At the MS-B86bl level, Ga2 S1 Se1 Te2 Zn1 (P1) (remark: doubtful) shows a reciprocal of the direction-averaged inverse hole effective mass of 0.274 m₀.
According to r²SCAN+D3(BJ)-ATM, In1 Rb2 S4 Sc1 (P2/m) has an electron band mass of 0.43 m₀.
According to AM05, chalcopyrite MgGeSb2 has a formation energy per atom of -0.03 eV/atom.
At the HSE06 level, Mg2LaCdP3 (P63/mmc) shows a V/N of 23.9 Å³ per atom.
According to r²SCAN, Hg4 S1 Se1 Te2 (R-3m) (under an applied pressure of 1.5 GPa) has a unit cell dimension a of 4.101 Å, a length of lattice vector c of 40.71 Å, a calculated density of 9.820 g cm⁻³, an average nearest-neighbor distance of 2.876 Å and an average distance from the Hg site to its 6 nearest neighbors of 2.915 Å.
At the HISS level, As3 Sb1 Se2 Te4 (R3m) shows a calculated bandgap energy of 0.50 eV.
At the PBEsol level, In2AlGa3P6 (P1) shows a formation energy per atom of -0.36 eV/atom.
At the DD-PBE0 level, As1 S2 (C2/m) shows a calculated minimum vertical band gap of 2.010 eV.